Simulation summary

[r²SCAN] cubic Pu3SnH (Pm-3m): unscreened Drude plasma energy = 1.88 eV, lowest plasmon frequency = 12.35 eV, solar absorptance α_s (opaque) = 49 %, T_lum (film thickness 10 nm) = 25 %, mean ε2 over 800–2500 nm (interband only, no Drude term) = 22
[r²SCAN] monoclinic CaSc2Zr3N6 (C2/m): unscreened Drude plasma energy = 5.05 eV, lowest principal unscreened plasma frequency = 4.84 eV, lowest plasmon frequency = 1.96 eV, width of the transparency window above the plasmon = 0.74 eV, solar absorptance α_s (opaque) = 45 %, T_lum (film thickness 10 nm) = 92 %
[r²SCAN] TaFe2Zn (Fm-3m): unscreened Drude plasma energy = 3.40 eV, lowest plasmon frequency = 16.43 eV, solar absorptance α_s (opaque) = 44 %, T_lum (film thickness 10 nm) = 26 %, mean ε2 over 800–2500 nm (interband only, no Drude term) = 38
[r²SCAN] cubic Au7As (Fm-3m): unscreened Drude plasma energy = 5.89 eV, localized surface plasmon resonance quality factor −ε_1/ε_2 at 633 nm = 0.85, solar absorptance α_s (opaque) = 29 %, T_lum (film thickness 10 nm) = 26 %, mean ε2 over 800–2500 nm (interband only, no Drude term) = 51
[r²SCAN] orthorhombic HfNbSi2 (Pmc21): unscreened Drude plasma energy = 3.99 eV, lowest principal unscreened plasma frequency = 3.56 eV, lowest plasmon frequency = 19.47 eV, localized surface plasmon resonance quality factor −ε_1/ε_2 at 633 nm = 0.01, solar absorptance α_s (opaque) = 44 %, T_lum (film thickness 10 nm) = 25 %
[r²SCAN] cubic Nb6RhSb (Pm-3): unscreened Drude plasma energy = 2.94 eV, lowest plasmon frequency = 20.40 eV, localized surface plasmon resonance quality factor −ε_1/ε_2 at 633 nm = 0.34, solar absorptance α_s (opaque) = 33 %, T_lum (film thickness 10 nm) = 14 %, mean ε2 over 800–2500 nm (interband only, no Drude term) = 63
[r²SCAN] Y3Pd7Ge2 (I4/mmm): unscreened Drude plasma energy = 3.56 eV, lowest principal unscreened plasma frequency = 3.06 eV, lowest plasmon frequency = 11.96 eV, solar absorptance α_s (opaque) = 46 %, T_lum (film thickness 10 nm) = 24 %, width of the energy range where the principal components of Re ε differ in sign = 0.00 eV
[r²SCAN] orthorhombic ScZnGaSi (Pmmm): unscreened Drude plasma energy = 6.80 eV, lowest principal unscreened plasma frequency = 6.61 eV, lowest plasmon frequency = 15.42 eV, localized surface plasmon resonance quality factor −ε_1/ε_2 at 633 nm = 0.12, solar absorptance α_s (opaque) = 34 %, T_lum (film thickness 10 nm) = 13 %